NiBi$_2$O$_4$(001) (P4/ncc) (no spin) was studied in r2SCAN, where its ionization energy equals 4.23 eV.
Ge$_2$MoO$_6$(110) (P4$_2$/mnm) was studied in r2SCAN+U, where its ionization energy equals 6.24 eV.
Within r2SCAN+rVV10, the (010) surface of SiTeSe (Cc) is found to have an ionization energy of 5.88 eV.
Within r2SCAN, the (001) surface of CeZr2N4 (Pnma) is found to have an ionization energy of 4.92 eV.